double perovskite Ba$_{2}$LuSbO$_{6}$ was studied in Boltzmann equation in the hybrid HSE06, where its coherence (tunnelling) conductivity normalised to total κ$_{L}$ at 300 K (HSE06 + BTE) equals 5.81 %, its highest-to-lowest directional ratio of lattice thermal conductivity κ$_{l}$ at 300 K obtained by solving the BTE with HSE06 equals 1.00, its LTC in the most thermally resistive direction at 300 K from the phonon Boltzmann equation at the HSE06 level equals 4.82 W/m·K, its average phonon broadening relative to mode frequency at 300 K from the BTE with the HSE06 hybrid functional equals 2.05 % and its HSE06 lattice thermal conductivity κ$_{lat}$ at 300 K, averaged over x, y and z equals 4.82 W/m·K.

Within Boltzmann equation in the hybrid HSE06, LiCaCrF6 in P-31c is found to have a coherence (tunnelling) conductivity normalised to total κ$_{L}$ at 300 K (HSE06 + BTE) of 15.39 % and an average phonon broadening relative to mode frequency at 300 K from the BTE with the HSE06 hybrid functional of 4.90 %.

CaV2O6 in C2/m was studied in Boltzmann equation in the hybrid HSE06, where its coherence (tunnelling) conductivity normalised to total κ$_{L}$ at 300 K (HSE06 + BTE) equals 11.55 %, its highest-to-lowest directional ratio of lattice thermal conductivity κ$_{l}$ at 300 K obtained by solving the BTE with HSE06 equals 3.18, its LTC in the most thermally resistive direction at 300 K from the phonon Boltzmann equation at the HSE06 level equals 1.85 W/m·K, its average phonon broadening relative to mode frequency at 300 K from the BTE with the HSE06 hybrid functional equals 3.78 % and its HSE06 lattice thermal conductivity κ$_{lat}$ at 300 K, averaged over x, y and z equals 3.65 W/m·K.

Y$_{5}$CuTe$_{4}$ in I4/m, tetragonal was studied in Boltzmann equation in the hybrid HSE06, where its coherence (tunnelling) conductivity normalised to total κ$_{L}$ at 300 K (HSE06 + BTE) equals 3.57 % and its average phonon broadening relative to mode frequency at 300 K from the BTE with the HSE06 hybrid functional equals 1.18 %.

Within Boltzmann equation in the hybrid HSE06, MgZnSi$_{2}$P$_{4}$ in I$\bar{4}$, tetragonal is found to have a coherence (tunnelling) conductivity normalised to total κ$_{L}$ at 300 K (HSE06 + BTE) of 0.58 %, a highest-to-lowest directional ratio of lattice thermal conductivity κ$_{l}$ at 300 K obtained by solving the BTE with HSE06 of 1.00, a LTC in the most thermally resistive direction at 300 K from the phonon Boltzmann equation at the HSE06 level of 19.51 W/m·K, a mean relative phonon linewidth at 300 K (HSE06) of 0.7 % and a HSE06 lattice thermal conductivity κ$_{lat}$ at 300 K, averaged over x, y and z of 19.53 W/m·K.

Within Boltzmann equation in the hybrid HSE06, La$_{3}$GaO$_{6}$ in Cmc2$_{1}$, orthorhombic is found to have a coherence (tunnelling) conductivity normalised to total κ$_{L}$ at 300 K (HSE06 + BTE) of 14.00 %, a highest-to-lowest directional ratio of lattice thermal conductivity κ$_{l}$ at 300 K obtained by solving the BTE with HSE06 of 1.73, a LTC in the most thermally resistive direction at 300 K from the phonon Boltzmann equation at the HSE06 level of 2.06 W/m·K, an average phonon broadening relative to mode frequency at 300 K from the BTE with the HSE06 hybrid functional of 2.80 % and a HSE06 lattice thermal conductivity κ$_{lat}$ at 300 K, averaged over x, y and z of 2.73 W/m·K.

Within Boltzmann equation in the hybrid HSE06, ScMgBaF7 in P2_1/c is found to have a coherence (tunnelling) conductivity normalised to total κ$_{L}$ at 300 K (HSE06 + BTE) of 45.00 %, a highest-to-lowest directional ratio of lattice thermal conductivity κ$_{l}$ at 300 K obtained by solving the BTE with HSE06 of 1.30, a LTC in the most thermally resistive direction at 300 K from the phonon Boltzmann equation at the HSE06 level of 1.10 W/m·K, an average phonon broadening relative to mode frequency at 300 K from the BTE with the HSE06 hybrid functional of 4.40 % and a HSE06 lattice thermal conductivity κ$_{lat}$ at 300 K, averaged over x, y and z of 1.3 W/m·K.

SnV$_{3}$O$_{9}$ in Cc, monoclinic was studied in Boltzmann equation in the hybrid HSE06, where its coherence (tunnelling) conductivity normalised to total κ$_{L}$ at 300 K (HSE06 + BTE) equals 54.16 % and its mean relative phonon linewidth at 300 K (HSE06) equals 6.6 %.

La$_{2}$O$_{2}$(SO$_{4}$) in C2/c, monoclinic was studied in Boltzmann equation in the hybrid HSE06, where its coherence (tunnelling) conductivity normalised to total κ$_{L}$ at 300 K (HSE06 + BTE) equals 10.13 %, its highest-to-lowest directional ratio of lattice thermal conductivity κ$_{l}$ at 300 K obtained by solving the BTE with HSE06 equals 1.92, its LTC in the most thermally resistive direction at 300 K from the phonon Boltzmann equation at the HSE06 level equals 1.95 W/m·K, its average phonon broadening relative to mode frequency at 300 K from the BTE with the HSE06 hybrid functional equals 2.41 % and its HSE06 lattice thermal conductivity κ$_{lat}$ at 300 K, averaged over x, y and z equals 3.11 W/m·K.

MgZn$_{3}$O$_{4}$ in P$\bar{4}$3m, cubic was studied in Boltzmann equation in the hybrid HSE06, where its coherence (tunnelling) conductivity normalised to total κ$_{L}$ at 300 K (HSE06 + BTE) equals 1.22 %, its highest-to-lowest directional ratio of lattice thermal conductivity κ$_{l}$ at 300 K obtained by solving the BTE with HSE06 equals 1.00, its LTC in the most thermally resistive direction at 300 K from the phonon Boltzmann equation at the HSE06 level equals 37.59 W/m·K, its average phonon broadening relative to mode frequency at 300 K from the BTE with the HSE06 hybrid functional equals 0.97 % and its HSE06 lattice thermal conductivity κ$_{lat}$ at 300 K, averaged over x, y and z equals 37.6 W/m·K.

Within Boltzmann equation in the hybrid HSE06, AgBSeS in Cc, monoclinic is found to have a coherence (tunnelling) conductivity normalised to total κ$_{L}$ at 300 K (HSE06 + BTE) of 11.37 %, a highest-to-lowest directional ratio of lattice thermal conductivity κ$_{l}$ at 300 K obtained by solving the BTE with HSE06 of 1.25, a LTC in the most thermally resistive direction at 300 K from the phonon Boltzmann equation at the HSE06 level of 1.37 W/m·K, an average phonon broadening relative to mode frequency at 300 K from the BTE with the HSE06 hybrid functional of 3.72 % and a HSE06 lattice thermal conductivity κ$_{lat}$ at 300 K, averaged over x, y and z of 1.48 W/m·K.

CaPtO$_{3}$ in Cmcm, orthorhombic was studied in Boltzmann equation in the hybrid HSE06, where its coherence (tunnelling) conductivity normalised to total κ$_{L}$ at 300 K (HSE06 + BTE) equals 0.73 %, its highest-to-lowest directional ratio of lattice thermal conductivity κ$_{l}$ at 300 K obtained by solving the BTE with HSE06 equals 4.11, its LTC in the most thermally resistive direction at 300 K from the phonon Boltzmann equation at the HSE06 level equals 11.49 W/m·K, its average phonon broadening relative to mode frequency at 300 K from the BTE with the HSE06 hybrid functional equals 0.78 % and its HSE06 lattice thermal conductivity κ$_{lat}$ at 300 K, averaged over x, y and z equals 27.1 W/m·K.

MgHg$_{4}$Te$_{5}$ in I$\bar{4}$m2, tetragonal was studied in Boltzmann equation in the hybrid HSE06, where its coherence (tunnelling) conductivity normalised to total κ$_{L}$ at 300 K (HSE06 + BTE) equals 7.61 % and its average phonon broadening relative to mode frequency at 300 K from the BTE with the HSE06 hybrid functional equals 4.68 %.

V$_{4}$O$_{7}$F$_{5}$ in P1, triclinic was studied in Boltzmann equation in the hybrid HSE06, where its coherence (tunnelling) conductivity normalised to total κ$_{L}$ at 300 K (HSE06 + BTE) equals 20.73 % and its average phonon broadening relative to mode frequency at 300 K from the BTE with the HSE06 hybrid functional equals 3.55 %.

Within Boltzmann equation in the hybrid HSE06, LaAgO$_{2}$ in R$\bar{3}$m, rhombohedral is found to have a coherence (tunnelling) conductivity normalised to total κ$_{L}$ at 300 K (HSE06 + BTE) of 0.88 %, a highest-to-lowest directional ratio of lattice thermal conductivity κ$_{l}$ at 300 K obtained by solving the BTE with HSE06 of 1.53, a LTC in the most thermally resistive direction at 300 K from the phonon Boltzmann equation at the HSE06 level of 11.92 W/m·K, an average phonon broadening relative to mode frequency at 300 K from the BTE with the HSE06 hybrid functional of 2.31 % and a HSE06 lattice thermal conductivity κ$_{lat}$ at 300 K, averaged over x, y and z of 14.03 W/m·K.

Experimentally, ZnSe (cubic, F-43m) has a thermal conductivity of 18 W/(m K) (single crystal). wurtzite ZnSe in P63mc was studied in Boltzmann equation in the hybrid HSE06, where its coherence (tunnelling) conductivity normalised to total κ$_{L}$ at 300 K (HSE06 + BTE) equals 0.32 %, its highest-to-lowest directional ratio of lattice thermal conductivity κ$_{l}$ at 300 K obtained by solving the BTE with HSE06 equals 1.06, its LTC in the most thermally resistive direction at 300 K from the phonon Boltzmann equation at the HSE06 level equals 16.21 W/m·K, its average phonon broadening relative to mode frequency at 300 K from the BTE with the HSE06 hybrid functional equals 0.87 % and its HSE06 lattice thermal conductivity κ$_{lat}$ at 300 K, averaged over x, y and z equals 16.51 W/m·K.